formula & system & method & remark & result \\
\hline
amorphous ternary oxide containing indium and gallium in a mole ratio of 3 to 1 & In atom (bonded to 4 O; to 5 O without the defect; 3.89 Å from the defect) at interstitial H (charge -1; as a hydroxyl; nearest metals In at 2.6 Å, In at 2.6 Å, In at 2.9 Å, In at 3.2 Å and In at 3.5 Å) & DFT (r2SCAN) & such values missed their lab check, which had only other elements; a learned potential made the glass; metals trap two of the electrons, and in HSE06 such forms are almost never as stable as charge +1 & ¹¹⁵In NQCC (C_Q) -265 MHz; η (EFG) 0.45 \\
amorphous In-Ga-Zn oxide (In:Ga:Zn = 1:3:6) & In atom (bonded to 5 O; 3.66 Å from the defect) at an O vacancy with one H 2.9 Å away (charge -1; as H on metal; the missing O was bonded to 1 Ga and 3 Zn; the metals nearest to the vacant site are Zn at 1.7 Å, Ga at 1.7 Å, Zn at 1.7 Å, Zn at 2.6 Å and Zn at 2.9 Å) & LAK on r2SCAN geometries & such values missed their lab check, which had only other elements; a learned potential made the glass; metals trap two of the electrons, and in HSE06 such forms are almost never as stable as charge +1 & ¹¹⁵In NQCC (C_Q) 223 MHz \\
amorphous 10:1:1 indium-gallium-zinc oxide & In atom (bonded to 5 O; 2.94 Å from the defect) at an O vacancy with one H 2.6 Å away (charge -1; as H on metal; the missing O was bonded to 3 In; the metals nearest to the vacant site are In at 1.9 Å, In at 2.2 Å, In at 2.3 Å, In at 2.9 Å and Zn at 3.2 Å) & DFT (r2SCAN) & such values missed their lab check, which had only other elements; a learned potential made the glass; it may ionize in a larger cell; metals trap two of the electrons, and in HSE06 such forms are almost never as stable as charge +1 & ¹¹⁵In NQCC (C_Q) -183 MHz; η (EFG) 0.86 \\
amorphous 4:1:1 indium-gallium-zinc oxide & In atom (neighbours O at 2.17, 2.21, 2.24, 2.25 and 2.26 Å; H at 1.85 Å; nearest metal Ga at 3.20 Å; 1.85 Å from the defect) at an O vacancy with one H 3.7 Å away (charge -1; as H on metal; the missing O was bonded to 4 In; the metals nearest to the vacant site are Ga at 1.7 Å, In at 1.7 Å, In at 1.8 Å, In at 3.2 Å and Zn at 3.6 Å) & DFT (r2SCAN) & such values missed their lab check, which had only other elements; a learned potential made the glass; it may ionize in a larger cell; metals trap two of the electrons, and in HSE06 such forms are almost never as stable as charge +1 & ¹¹⁵In NQCC (C_Q) 168 MHz; η (EFG) 0.72 \\
amorphous ternary oxide containing indium and zinc in a mole ratio of 1 to 2 & In atom (bonded to 5 O at 2.03 to 2.28 Å), quenched sample no. 4, free of defects & HSE06 on r2SCAN geometries & such values missed their lab check, which had only other elements; a learned potential made the glass & ¹¹⁵In NQCC (C_Q) 130 MHz \\
amorphous 3:2:1 indium-gallium-zinc oxide & In atom (bonded to 6 O; 3.52 Å from the defect) at interstitial H (charge +1; as a hydroxyl; nearest metals Zn at 2.4 Å, In at 2.6 Å, Zn at 2.8 Å, Ga at 3.2 Å and Ga at 3.4 Å) & HSE06 on r2SCAN geometries & such values missed their lab check, which had only other elements; a learned potential made the glass & ¹¹⁵In NQCC (C_Q) 182 MHz \\
amorphous ternary oxide containing indium and zinc in a mole ratio of 2 to 1 & In atom (neighbours O at 2.06, 2.09, 2.09, 2.09 and 2.28 Å; nearest metal In at 3.25 Å; 2.26 Å from the defect) at an O vacancy (charge +2; the missing O was bonded to 3 In and 1 Zn; nearest metals In at 2.3 Å, In at 2.3 Å, In at 2.6 Å, Zn at 2.7 Å and In at 3.3 Å) & DFT (r2SCAN) & such values missed their lab check, which had only other elements; a learned potential made the glass; includes a lasting rearrangement of the glass & ¹¹⁵In NQCC (C_Q) -208 MHz; η (EFG) 0.22 \\
amorphous In2O3 & In atom (bonded to 6 O at 2.06 to 2.64 Å), defect-free, quenched sample 5 & HSE06 on r2SCAN geometries & such values missed their lab check, which had only other elements; a learned potential made the glass & ¹¹⁵In NQCC (C_Q) -370 MHz \\
amorphous 2:3:1 indium-gallium-zinc oxide & In atom (bonded to 6 O; 3.99 Å from the defect) at an O vacancy (charge 0; the missing O was bonded to 1 In, 2 Ga and 1 Zn; nearest metals In at 1.6 Å, Ga at 1.7 Å, Ga at 2.3 Å, Zn at 2.8 Å and Ga at 3.4 Å) & DFT (r2SCAN) & such values missed their lab check, which had only other elements; a learned potential made the glass; the sign means little, as η is near 1 & ¹¹⁵In NQCC (C_Q) 245 MHz; η (EFG) 0.98 \\
amorphous ternary oxide containing indium and gallium in a mole ratio of 1 to 2 & In atom (bonded to 5 O; 3.96 Å from the defect) at interstitial H (charge -1; as a hydroxyl; nearest metals Ga at 2.5 Å, In at 2.7 Å, Ga at 3.1 Å, In at 3.2 Å and Ga at 3.2 Å) & DFT (r2SCAN) & such values missed their lab check, which had only other elements; a learned potential made the glass; the structure isn't a minimum in HSE06; metals trap two of the electrons, and in HSE06 such forms are almost never as stable as charge +1; includes a lasting rearrangement of the glass & ¹¹⁵In NQCC (C_Q) 196 MHz; η (EFG) 0.89 \\
amorphous In-Zn oxide (In:Zn = 5:1) & In atom (bonded to 6 O; 3.89 Å from the defect) at interstitial H (charge -1; as H on metal; nearest metals In at 1.9 Å, In at 2.0 Å, Zn at 2.7 Å, In at 3.2 Å and In at 3.4 Å) & LAK on r2SCAN geometries & such values missed their lab check, which had only other elements; a learned potential made the glass; usually not the lowest form at this charge & ¹¹⁵In NQCC (C_Q) 201 MHz \\
amorphous 1:2:1 indium-gallium-zinc oxide & In atom (bonded to 6 O at 2.10 to 2.41 Å), quenched sample no. 5, free of defects & DFT (r2SCAN) & such values missed their lab check, which had only other elements; a learned potential made the glass & ¹¹⁵In NQCC (C_Q) -235 MHz; η (EFG) 0.09 \\
amorphous ternary oxide containing indium and gallium in a mole ratio of 2 to 1 & In atom (bonded to 6 O; to 5 O without the defect; 2.61 Å from the defect) at an O vacancy holding two H (charge +2; as one H on metal and a hydroxyl; the missing O was bonded to 2 In and 2 Ga; nearest metals Ga at 1.8 Å, Ga at 1.9 Å, In at 2.7 Å, In at 3.2 Å and Ga at 3.5 Å) & LAK on r2SCAN geometries & such values missed their lab check, which had only other elements; a learned potential made the glass; includes a lasting rearrangement of the glass & ¹¹⁵In NQCC (C_Q) 185 MHz \\
amorphous 2:1:2 indium-gallium-zinc oxide & In atom (bonded to 6 O at 2.04 to 2.30 Å), quenched sample no. 5, free of defects & HSE06 on r2SCAN geometries & such values missed their lab check, which had only other elements; a learned potential made the glass & ¹¹⁵In NQCC (C_Q) -154 MHz \\
amorphous ternary oxide containing indium and gallium in a mole ratio of 1 to 1 & In atom (bonded to 6 O at 2.13 to 2.36 Å), quenched sample no. 7, free of defects & DFT (r2SCAN) & such values missed their lab check, which had only other elements; a learned potential made the glass & ¹¹⁵In NQCC (C_Q) -191 MHz; η (EFG) 0.65 \\
am-InGaZnO4 & In atom (bonded to 6 O; 3.56 Å from the defect) at interstitial H (charge +1; as a hydroxyl; nearest metals Ga at 2.6 Å, In at 2.7 Å, In at 2.7 Å, Ga at 3.0 Å and Zn at 3.4 Å) & DFT (r2SCAN) & such values missed their lab check, which had only other elements; a learned potential made the glass; includes a lasting rearrangement of the glass & ¹¹⁵In NQCC (C_Q) 80 MHz; η (EFG) 0.71 \\
amorphous In-Ga-Zn oxide (In:Ga:Zn = 3:1:1) & In atom (bonded to 6 O; 3.71 Å from the defect) at an O vacancy holding one H (charge +1; as H on metal; the missing O was bonded to 4 In; nearest metals In at 2.1 Å, In at 2.2 Å, In at 2.6 Å, In at 2.6 Å and In at 3.7 Å) & LAK on r2SCAN geometries & such values missed their lab check, which had only other elements; a learned potential made the glass; the sign means little, as η is near 1 & ¹¹⁵In NQCC (C_Q) 180 MHz \\
amorphous 2:1:3 indium-gallium-zinc oxide & In atom (with a share of the trapped electrons; neighbours O at 2.15, 2.19, 2.24 and 2.24 Å; nearest metal Ga at 2.66 Å; 4.97 Å from the defect) at interstitial H (charge -1; as a hydroxyl; nearest metals Zn at 2.4 Å, Ga at 2.4 Å, In at 2.6 Å, In at 2.8 Å and Zn at 3.0 Å) & LAK on r2SCAN geometries & such values missed their lab check, which had only other elements; a learned potential made the glass; metals trap two of the electrons, and in HSE06 such forms are almost never as stable as charge +1; the sign means little, as η is near 1 & ¹¹⁵In NQCC (C_Q) 244 MHz; η (EFG) 0.99 \\
amorphous 1:4:1 indium-gallium-zinc oxide & In atom (bonded to 5 O; to 6 O without the defect; 2.60 Å from the defect) at an O vacancy (charge 0; the missing O was bonded to 3 In and 1 Ga; nearest metals Ga at 1.6 Å, In at 1.8 Å, In at 2.6 Å, In at 2.7 Å and Ga at 3.2 Å) & LAK on r2SCAN geometries & such values missed their lab check, which had only other elements; a learned potential made the glass & ¹¹⁵In NQCC (C_Q) 201 MHz \\
amorphous 5:1:6 indium-gallium-zinc oxide & In atom (bonded to 5 O; 2.61 Å from the defect) at an O vacancy with one H 2.5 Å away (charge -1; as H on metal; the missing O was bonded to 2 In and 2 Zn; the metals nearest to the vacant site are In at 1.6 Å, In at 1.9 Å, In at 2.5 Å, Zn at 2.5 Å and Zn at 2.8 Å) & LAK on r2SCAN geometries & such values missed their lab check, which had only other elements; a learned potential made the glass; it may ionize in a larger cell; metals trap two of the electrons, and in HSE06 such forms are almost never as stable as charge +1; includes a lasting rearrangement of the glass & ¹¹⁵In NQCC (C_Q) -160 MHz \\